Sc₁₂Co₆Te (Im-3) by DFT (r2SCAN) => shear elastic modulus 35 GPa, modulus of elasticity in tension 90 GPa